DFT results

Compound	Space group	Theory	Result
Sr2La2CoW2O12	R-3m	HSE06 hybrid DFT	calculated least direct gap 3.15 eV; calculated band gap with spin-orbit coupling 2.90 eV
NaBiCr2O8 (sodium bismuth chromium oxide)	#119	r2SCAN meta-GGA	bulk modulus 78 GPa
Au2CuAl intermetallic	#225	r2SCAN meta-GGA	permittivity at 633 nm (ε1) -9.5; permittivity at 633 nm (ε2) 5.8
Rh2SnS3	P-3m1	r2SCAN meta-GGA	band centre from the Fermi level (filled shells, S 3p) -3.85 eV
MgTi2Pt2 intermetallic	#127	r2SCAN meta-GGA	mean Bader charge (Mg) 1.43 e; mean Bader charge (Ti) 1.48 e; mean Bader charge (Pt) -2.18 e
LiCuGa2Se4 (lithium copper gallium selenide)	#121	r2SCAN meta-GGA	volume 22.3 Å³/atom
CuMgPdF6 (copper magnesium palladium fluoride)	#102	r2SCAN shifted to the HSE06 gap	refractive index at long wavelengths 1.58; electronic permittivity 2.51; refractive index at 589 nm 1.61; birefringence at long wavelengths 0.004; birefringence at 589 nm 0.001; Abbe number 27
SrMg30NiO32	P4/mmm	r2SCAN+U	electrons per atom (filled shells, Ni 3d) 8.2; band centre from the valence band top (filled shells, Ni 3d) -2.51 eV; electrons per atom (filled shells, O 2p) 5.5; band centre from the valence band top (filled shells, O 2p) -2.26 eV